Computed values

tungsten nitride (W2N) [I41/amd], randomly placed W vacancies, 6.2 per 100 lattice sites, or 9% of the W sites, atoms at rest, averaged over directions; PBEsol + Kubo-Greenwood (remark: not checked against measurements); residual resistivity 130 μΩ cm; residual resistivity per defect concentration 21 μΩ cm per % of sites
nickel silicide (NiSi2) [Fm-3m], randomly placed interstitial N atoms, 5.8 per 100 lattice sites, atoms at rest, averaged over directions; PBEsol + Kubo-Greenwood (remark: not checked against measurements; not fully relaxed); residual resistivity 109 μΩ cm; residual resistivity per defect concentration 19 μΩ cm per % of sites
Rh-Al compound RhAl [Pm-3m], antisite disorder, long-range order parameter 0.00, where 1 is ordered and 0 random, atoms at rest, averaged over directions; LDA + Kubo-Greenwood on PBEsol geometries (remark: not checked against measurements; the lattice partly rebuilt itself on relaxing; a cell changed shape, which a film might not allow; not fully relaxed); residual resistivity 165 μΩ cm
amorphous Ta54C36N10, melt-quenched, atoms at rest; LDA + Kubo-Greenwood on PBEsol geometries (remark: the same calculation in r2SCAN missed its lab check on glasses; some light atoms bonded to each other; one sample is partly crystalline; a learned potential made the glass); residual resistivity 202 μΩ cm
molybdenum silicide (MoSi2) [I4/mmm], antisite disorder, long-range order parameter 0.76, where 1 is ordered and 0 random, atoms at rest, averaged over directions; LDA + Kubo-Greenwood on PBEsol geometries (remark: not checked against measurements; the true value may be far higher, owing to localization; the host has few or slow carriers, so it may be off severalfold; run without spin, though such a defect may be magnetic); residual resistivity 395 μΩ cm
TiSi [Pnma], randomly placed Si atoms on Ti sites, 6.2 per 100 lattice sites, or 12% of the Ti sites, atoms at rest, averaged over directions; PBEsol + Kubo-Greenwood (remark: not checked against measurements; may be somewhat high, as the method gives the perfect crystal a resistivity too; the host has few or slow carriers, so it may be off severalfold; many defects may have changed form on relaxing); residual resistivity 160 μΩ cm; residual resistivity per defect concentration 26 μΩ cm per % of sites
amorphous Ir65N35, melt-quenched, atoms at rest; r2SCAN + Kubo-Greenwood on PBEsol geometries (remark: this method missed its lab check on glasses; some light atoms bonded to each other; partly a metal with trapped N2 molecules; its elements have begun to separate, so it may depend on the cell's size; not fully relaxed; a learned potential made the glass); residual resistivity 164 μΩ cm
platinum silicide (PtSi) [Pnma], randomly placed Si atoms on Pt sites, 6.0 per 100 lattice sites, or 12% of the Pt sites, atoms at rest, averaged over directions; r2SCAN + Kubo-Greenwood on PBEsol geometries (remark: not checked against measurements; the perfect host distorts too; part may come from the host's own distortion; many defects may have changed form on relaxing); residual resistivity 162 μΩ cm; residual resistivity per defect concentration 27 μΩ cm per % of sites
Cu-Al compound Cu3Al [Pmmn], randomly placed Al atoms on Cu sites, 6.2 per 100 lattice sites, or 8% of the Cu sites, atoms at rest, averaged over directions; LDA + Kubo-Greenwood on PBEsol geometries (remark: not checked against measurements); residual resistivity 9.9 μΩ cm; residual resistivity per defect concentration 1.6 μΩ cm per % of sites
hafnium silicide (HfSi2) [Cmcm], randomly placed Hf vacancies, 5.9 per 100 lattice sites, or 18% of the Hf sites, atoms at rest, averaged over directions; LDA + Kubo-Greenwood on PBEsol geometries (remark: not checked against measurements); residual resistivity 131 μΩ cm; residual resistivity per defect concentration 22 μΩ cm per % of sites
ruthenium silicide (RuSi) [Pm-3m], randomly placed Si atoms on Ru sites, 11.8 per 100 lattice sites, or 24% of the Ru sites, atoms at rest, averaged over directions; LDA + Kubo-Greenwood on PBEsol geometries (remark: not checked against measurements; the true value may be far higher, owing to localization; the lattice partly rebuilt itself on relaxing; a cell changed shape, which a film might not allow; not fully relaxed); residual resistivity 359 μΩ cm; residual resistivity per defect concentration 30 μΩ cm per % of sites
Cu-Al compound CuAl2 [I4/mcm], randomly placed Al vacancies, 2.9 per 100 lattice sites, or 4% of the Al sites, atoms at rest, averaged over directions; LDA + Kubo-Greenwood on PBEsol geometries (remark: not checked against measurements); residual resistivity 12.6 μΩ cm; residual resistivity per defect concentration 4.4 μΩ cm per % of sites
tantalum nitride (Ta2N) [P-3m1], randomly placed Ti atoms on Ta sites, 3.0 per 100 lattice sites, or 5% of the Ta sites, atoms at rest, averaged over directions; LDA + Kubo-Greenwood on PBEsol geometries (remark: not checked against measurements; the extrapolation to zero broadening is over 20% unsure; may be somewhat high, as the method gives the perfect crystal a resistivity too); residual resistivity 3.7 μΩ cm; residual resistivity per defect concentration 1.2 μΩ cm per % of sites
Ir [Fm-3m], randomly placed P atoms on Ir sites, 5.8 per 100 lattice sites, atoms at rest, averaged over directions; LDA + Kubo-Greenwood on PBEsol geometries (remark: not checked against measurements; spin-orbit coupling, which is left out, would probably raise it); residual resistivity 29.8 μΩ cm; residual resistivity per defect concentration 5.2 μΩ cm per % of sites
Ru2Si [Pnma], randomly placed Si vacancies, 6.2 per 100 lattice sites, or 19% of the Si sites, atoms at rest, averaged over directions; PBEsol + Kubo-Greenwood (remark: not checked against measurements; many defects may have changed form on relaxing; a cell changed shape, which a film might not allow; not fully relaxed); residual resistivity 124 μΩ cm; residual resistivity per defect concentration 20 μΩ cm per % of sites
HfSi [Pnma], randomly placed Si atoms on Hf sites, 6.2 per 100 lattice sites, or 12% of the Hf sites, atoms at rest, averaged over directions; PBEsol + Kubo-Greenwood (remark: not checked against measurements; spin-orbit coupling, which is left out, would probably raise it; many defects may have changed form on relaxing; not fully relaxed); residual resistivity 154 μΩ cm; residual resistivity per defect concentration 25 μΩ cm per % of sites
Hf-Al compound HfAl [Cmcm], randomly placed Hf vacancies, 6.2 per 100 lattice sites, or 12% of the Hf sites, atoms at rest, averaged over directions; LDA + Kubo-Greenwood on PBEsol geometries (remark: not checked against measurements); residual resistivity 140 μΩ cm; residual resistivity per defect concentration 22 μΩ cm per % of sites
W [Im-3m], randomly placed interstitial O atoms, 6.0 per 100 lattice sites, atoms at rest, averaged over directions; LDA + Kubo-Greenwood on PBEsol geometries (remark: not checked against measurements; spin-orbit coupling, which is left out, would probably raise it); residual resistivity 46.8 μΩ cm; residual resistivity per defect concentration 7.8 μΩ cm per % of sites
Mo [Im-3m], randomly placed interstitial B atoms, 6.0 per 100 lattice sites, atoms at rest, averaged over directions; LDA + Kubo-Greenwood on PBEsol geometries (remark: not checked against measurements); residual resistivity 30.5 μΩ cm; residual resistivity per defect concentration 5.1 μΩ cm per % of sites
tantalum nitride (TaN) [P-6m2], randomly placed Ta vacancies, 2.9 per 100 lattice sites, or 6% of the Ta sites, atoms at rest, averaged over directions; PBEsol + Kubo-Greenwood (remark: not checked against measurements; unreliable and perhaps mostly an artifact, as the method gives even the perfect crystal a sizable resistivity; the host has few or slow carriers, so it may be off severalfold); residual resistivity 585 μΩ cm; residual resistivity per defect concentration 200 μΩ cm per % of sites
tantalum silicide (TaSi2) [P6222], antisite disorder, long-range order parameter 0.50, where 1 is ordered and 0 random, atoms at rest, averaged over directions; r2SCAN + Kubo-Greenwood on PBEsol geometries (remark: not checked against measurements; the lattice partly rebuilt itself on relaxing; a cell changed shape, which a film might not allow); residual resistivity 170 μΩ cm
Ta [Im-3m], randomly placed Si atoms on Ta sites, 6.0 per 100 lattice sites, atoms at rest, averaged over directions; PBEsol + Kubo-Greenwood (remark: not checked against measurements); residual resistivity 31.4 μΩ cm; residual resistivity per defect concentration 5.2 μΩ cm per % of sites
tungsten silicide (WSi2) [I4/mmm], randomly placed W atoms on Si sites, 12.2 per 100 lattice sites, or 18% of the Si sites, atoms at rest, averaged over directions; LDA + Kubo-Greenwood on PBEsol geometries (remark: not checked against measurements; the true value may be far higher, owing to localization; the host has few or slow carriers, so it may be off severalfold; spin-orbit coupling, which is left out, would probably raise it; a cell changed shape, which a film might not allow); residual resistivity 288 μΩ cm; residual resistivity per defect concentration 24 μΩ cm per % of sites
Al-Ti compound Al3Ti [I4/mmm], randomly placed interstitial O atoms, D022 structure, 3.1 per 100 lattice sites, atoms at rest, averaged over directions; r2SCAN + Kubo-Greenwood on PBEsol geometries (remark: not checked against measurements); residual resistivity 57.4 μΩ cm; residual resistivity per defect concentration 18 μΩ cm per % of sites